First-principles data

Q: What does PBE0-D3(BJ)//ωB97X-D3(BJ) give for the gas-phase dissociative electron attachment e⁻ + B(iPr)Cl2 → BCl2⁻ + iPr (remark: not checked against measurements)?
A: The thermochemical threshold energy at 0 K is 2.87 eV.

Task: estimate the PBE0-D3(BJ)//ωB97X-D3(BJ) result for the gas-phase dissociative ionization e⁻ + ZnEt(nPr) → Zn(nPr) + C2H5⁺ + 2 e⁻ (remark: not checked against measurements).
Answer: thermochemical threshold energy at 0 K 10.83 eV

Q: What does ωB97M-V//ωB97X-D3(BJ) give for the gas-phase dipolar dissociation e⁻ + Ge(OH) → Ge⁺ + OH⁻ + e⁻ (remark: not checked against measurements)?
A: The thermochemical threshold energy at 0 K is 10.16 eV.

Q: What does r2SCAN-D4//ωB97X-D3(BJ) give for the gas-phase DEA reaction RuH(PF3)2 + e⁻ → Ru(PF3)2⁻ + H (remark: not checked against measurements)?
A: The thermochemical threshold energy at 0 K is 0.88 eV.

Task: estimate the ωB97M-V//ωB97X-D3(BJ) result for the gas-phase dissociative electron attachment e⁻ + Et2S2 → CH3CH2SS⁻ + C2H5 (parent molecule: diethyl disulfide) (remark: not checked against measurements).
Answer: thermochemical threshold energy at 0 K 0.75 eV

Task: estimate the PBE0-D3(BJ)//ωB97X-D3(BJ) result for the gas-phase dissociative electron attachment e⁻ + TaCl4(dmp) → TaCl4⁻ + dmp (dmp: 3-dimethylaminopropyl) (remark: not checked against measurements; a ground state's spin is unsure).
Answer: thermochemical threshold energy at 0 K 1.33 eV

Q: What does PBE0-D3(BJ)//ωB97X-D3(BJ) give for the gas-phase dissociative electron attachment e⁻ + ReO3H → ReO3 + H⁻ (remark: not checked against measurements)?
A: The thermochemical threshold energy at 0 K is 2.80 eV.

Q: What does PBE0-D3(BJ)//ωB97X-D3(BJ) give for the gas-phase ion-pair formation e⁻ + HfCl4(OMe2) → HfCl4⁻ + Me2O⁺ + e⁻ (remark: not checked against measurements)?
A: The thermochemical threshold energy at 0 K is 9.15 eV.

Task: estimate the PBE0-D3(BJ)//ωB97X-D3(BJ) result for the gas-phase electron-impact dissociative ionization Mo(CO)5(PH3) + e⁻ → CO⁺ + Mo(CO)4(PH3) + 2e⁻ (remark: not checked against measurements).
Answer: thermochemical threshold energy at 0 K 15.75 eV

Q: What does ωB97M-V//ωB97X-D3(BJ) give for the gas-phase dissociative electron attachment e⁻ + MoOCl2 → MoCl2 + O⁻ (remark: not checked against measurements; unsure, as CCSD(T) disagrees)?
A: The thermochemical threshold energy at 0 K is 5.05 eV.

Task: estimate the ωB97M-V//ωB97X-D3(BJ) result for the gas-phase ion-pair formation e⁻ + PH(tBu) → P(tBu)⁺ (rearranged) + H⁻ + e⁻ (remark: not checked against measurements).
Answer: thermochemical threshold energy at 0 K 9.49 eV

Q: What does PBE0-D3(BJ)//ωB97X-D3(BJ) give for the gas-phase electron-impact dissociative ionization e + MgCl(SH) → MgCl⁺ + SH + 2e (remark: not checked against measurements)?
A: The thermochemical threshold energy at 0 K is 11.24 eV.

Task: estimate the PBE0-D3(BJ)//ωB97X-D3(BJ) result for the gas-phase dissociative ionization e⁻ + RhCp(C4H6) → RhCp⁺ + 1,3-C4H6 + 2 e⁻ (ligand: butadiene) (remark: not checked against measurements).
Answer: thermochemical threshold energy at 0 K 9.82 eV

Task: estimate the B2GP-PLYP-D3(BJ)//ωB97X-D3(BJ) result for the reaction ReO2Cl(g) + e⁻ → ReO2(g) + Cl⁻(g) (remark: not checked against measurements).
Answer: thermochemical threshold energy at 0 K 1.43 eV

Q: What does CCSD(T)//ωB97X-D3(BJ) give for the gas-phase ion-pair formation e⁻ + B(NMe2) → B⁺ + NMe2⁻ + e⁻ (remark: not checked against measurements)?
A: The thermochemical threshold energy at 0 K is 12.85 eV.

Q: What does ωB97M-V//ωB97X-D3(BJ) give for the gas-phase dissociative ionization e⁻ + Co(MeCp)(CO)2 → Co(CO)2⁺ + MeCp + 2 e⁻ (remark: not checked against measurements)?
A: The thermochemical threshold energy at 0 K is 9.96 eV.

Q: What does r2SCAN-D4//ωB97X-D3(BJ) give for the gas-phase dissociative ionization e⁻ + InHMe → InH + CH3⁺ + 2 e⁻ (remark: not checked against measurements)?
A: The thermochemical threshold energy at 0 K is 11.26 eV.

Task: estimate the PBE0-D3(BJ)//ωB97X-D3(BJ) result for the gas-phase dissociative electron attachment e⁻ + SiF3(dmae) → SiF2(dmae) + F⁻ (dmae: 2-dimethylaminoethoxo) (remark: not checked against measurements).
Answer: thermochemical threshold energy at 0 K 3.34 eV

Task: estimate the CCSD(T)//ωB97X-D3(BJ) result for the gas-phase dissociative electron attachment e⁻ + AlCpCl2 → AlCpCl + Cl⁻ (remark: not checked against measurements).
Answer: thermochemical threshold energy at 0 K 1.32 eV

Task: estimate the r2SCAN-D4//ωB97X-D3(BJ) result for the formation of the loosely bound complex HSCHCH2SH⁻ and a free H atom by DEA to HSCH2CH2SH in the gas phase (parent molecule: 1,2-ethanedithiol) (remark: not checked against measurements).
Answer: thermochemical threshold energy at 0 K 1.31 eV

Q: What does ωB97M-V//ωB97X-D3(BJ) give for the gas-phase dissociative electron attachment e⁻ + GaMe2(dmp) → GaMe2⁻ + dmp (dmp: 3-dimethylaminopropyl) (remark: not checked against measurements)?
A: The thermochemical threshold energy at 0 K is 2.86 eV.

Task: estimate the r2SCAN-D4//ωB97X-D3(BJ) result for the gas-phase ion-pair formation e⁻ + Ni(CNMe) → Ni⁺ + CNMe⁻ (as loosely held pieces) + e⁻ (CNMe: methyl isocyanide) (remark: not checked against measurements).
Answer: thermochemical threshold energy at 0 K 10.30 eV

Q: What does PBE0-D3(BJ)//ωB97X-D3(BJ) give for the gas-phase dissociative ionization e⁻ + AlF3(PMe3) → AlF2(PMe3)⁺ + F + 2 e⁻ (remark: not checked against measurements)?
A: The thermochemical threshold energy at 0 K is 12.46 eV.

Task: estimate the PBE0-D3(BJ)//ωB97X-D3(BJ) result for the gas-phase dissociative electron attachment e⁻ + AsH2(OEt) → AsH(OEt) + H⁻ (remark: not checked against measurements).
Answer: thermochemical threshold energy at 0 K 2.29 eV

Q: What does r2SCAN-D4//ωB97X-D3(BJ) give for the gas-phase ion-pair formation e⁻ + Si(iPr)3 → Si(iPr)2⁻ + iPr⁺ + e⁻ (remark: not checked against measurements)?
A: The thermochemical threshold energy at 0 K is 8.88 eV.

Q: What does ωB97M-V//ωB97X-D3(BJ) give for the electron-impact fragmentation of Ga(OAc)3 gas into the positive ion Ga(OAc)2⁺ and the negative ion OAc⁻ (remark: not checked against measurements)?
A: The thermochemical threshold energy at 0 K is 7.85 eV.

Q: What does r2SCAN-D4//ωB97X-D3(BJ) give for the gas-phase dissociative electron attachment e⁻ + Htriaz → (CH3)2CHNN⁻ (as loosely held pieces) + NHiPr (parent molecule: 1,3-diisopropyltriazene) (remark: not checked against measurements)?
A: The thermochemical threshold energy at 0 K is 1.23 eV.

Q: What does CCSD(T)//ωB97X-D3(BJ) give for H⁺ fragment ion production via e⁻ + HfH2Cl → HfHCl + H⁺ + 2e⁻ in the gas phase (remark: not checked against measurements)?
A: The thermochemical threshold energy at 0 K is 16.70 eV.

Task: estimate the CCSD(T)//ωB97X-D3(BJ) result for the gas-phase dissociative electron attachment e⁻ + SiMe(vinyl) → Si(vinyl) + CH3⁻ (remark: not checked against measurements).
Answer: thermochemical threshold energy at 0 K 3.10 eV

Q: What does PBE0-D3(BJ)//ωB97X-D3(BJ) give for the gas-phase dissociative ionization e⁻ + CuS → Cu + S⁺ + 2 e⁻ (remark: not checked against measurements)?
A: The thermochemical threshold energy at 0 K is 13.28 eV.

Q: What does CCSD(T)//ωB97X-D3(BJ) give for the CF2⁺ + H + 2e⁻ channel in electron ionization of gaseous CHF2 (remark: not checked against measurements)?
A: The thermochemical threshold energy at 0 K is 14.07 eV.

Q: What does B2GP-PLYP-D3(BJ)//ωB97X-D3(BJ) give for the gas-phase dissociative ionization e⁻ + SiEt2Cl2 → SiEtCl2 + C2H5⁺ + 2 e⁻ (remark: not checked against measurements)?
A: The thermochemical threshold energy at 0 K is 11.82 eV.